Computed values

| Formula | Space group | System | Theory | Result |
|---|---|---|---|---|
| SrGeP2O8 | C2/m | -2.4% biaxial strain in the (001) plane | DD-r²SCANH | lowest photon energy hν with α ≥ 10 μm⁻¹ 10.01 eV; optical reflectivity at a wavelength of 589 nm 5.010 %; refractive index at a wavelength of 589 nm 1.577; extinction coefficient k at 589 nm 0.000; refractive index at a wavelength of 193 nm 1.657; extinction coefficient k at 193 nm 0.000 |
| Pb2FeH6 | Fm-3m | - | HSE06 | lowest photon energy hν with α ≥ 10 μm⁻¹ 3.460 eV; optical reflectivity at a wavelength of 589 nm 24.66 %; refractive index at a wavelength of 589 nm 2.973; extinction coefficient k at 589 nm 0.018; refractive index at a wavelength of 193 nm 2.464; extinction coefficient k at 193 nm 2.997 |
| LiAgAl2Sn2Se8 | Imm2 | +1.5% uniaxial strain along [001], other dimensions held | GW (G0W0@PBEsol) | lowest photon energy hν with α ≥ 10 μm⁻¹ 2.654 eV; optical reflectivity at a wavelength of 589 nm 24.63 %; refractive index at a wavelength of 589 nm 2.922; extinction coefficient k at 589 nm 0.353; refractive index at a wavelength of 193 nm 2.044; extinction coefficient k at 193 nm 2.287 |
| Ca5Bi2O2 | P4/mmm | - | SOGGA11 | lowest photon energy hν with α ≥ 10 μm⁻¹ 1.835 eV; optical reflectivity at a wavelength of 589 nm 31.05 %; refractive index at a wavelength of 589 nm 3.344; extinction coefficient k at 589 nm 0.727; refractive index at a wavelength of 193 nm 0.962; extinction coefficient k at 193 nm 1.589 |
| CuCd2GaSe4 | Pmn2_1 | - | M11 | lowest photon energy hν with α ≥ 10 μm⁻¹ 6.324 eV; optical reflectivity at a wavelength of 589 nm 12.01 %; refractive index at a wavelength of 589 nm 2.060; refractive index at a wavelength of 193 nm 2.692; extinction coefficient k at 193 nm 0.222 |
| Ba2BiTaO6 | C2/m | - | evGW0@PBEsol | lowest photon energy hν with α ≥ 10 μm⁻¹ 4.309 eV; optical reflectivity at a wavelength of 589 nm 14.78 %; refractive index at a wavelength of 589 nm 2.249; extinction coefficient k at 589 nm 0.000; refractive index at a wavelength of 193 nm 2.739; extinction coefficient k at 193 nm 1.426 |
| CaAg2S2 | P-3m1 | - | HSE06 | lowest photon energy hν with α ≥ 10 μm⁻¹ 3.694 eV; optical reflectivity at a wavelength of 589 nm 19.88 %; refractive index at a wavelength of 589 nm 2.594; extinction coefficient k at 589 nm 0.181; refractive index at a wavelength of 193 nm 2.505; extinction coefficient k at 193 nm 1.499 |
| AuRhO2 | R-3m | +1.8% shear strain between [1-100] and [0001] | r2SCAN | lowest photon energy hν with α ≥ 10 μm⁻¹ 1.540 eV; optical reflectivity at a wavelength of 589 nm 41.40 %; refractive index at a wavelength of 589 nm 3.590; extinction coefficient k at 589 nm 1.854; refractive index at a wavelength of 193 nm 1.823; extinction coefficient k at 193 nm 1.202 |
| LaLu2TaO7 | Cmcm | +1.5% biaxial strain in the (001) plane | SCAN+rVV10 | lowest photon energy hν with α ≥ 10 μm⁻¹ 4.641 eV; optical reflectivity at a wavelength of 589 nm 13.84 %; refractive index at a wavelength of 589 nm 2.185; extinction coefficient k at 589 nm 0.000; refractive index at a wavelength of 193 nm 2.405; extinction coefficient k at 193 nm 0.933 |
| Mg4HgS5 | R-3m | - | r2SCAN | lowest photon energy hν with α ≥ 10 μm⁻¹ 3.068 eV; optical reflectivity at a wavelength of 589 nm 21.89 %; refractive index at a wavelength of 589 nm 2.758; extinction coefficient k at 589 nm 0.024; refractive index at a wavelength of 193 nm 2.806; extinction coefficient k at 193 nm 1.879 |
| In2AlPAs2 | Pm | - | HSE06 | lowest photon energy hν with α ≥ 10 μm⁻¹ 2.589 eV; optical reflectivity at a wavelength of 589 nm 30.48 %; refractive index at a wavelength of 589 nm 3.448; extinction coefficient k at 589 nm 0.233; refractive index at a wavelength of 193 nm 1.589; extinction coefficient k at 193 nm 2.715 |
| Al2PbZrO6 | R3 | - | QSGW | lowest photon energy hν with α ≥ 10 μm⁻¹ 5.909 eV; optical reflectivity at a wavelength of 589 nm 11.86 %; refractive index at a wavelength of 589 nm 2.051; extinction coefficient k at 589 nm 0.000; refractive index at a wavelength of 193 nm 2.408; extinction coefficient k at 193 nm 0.345 |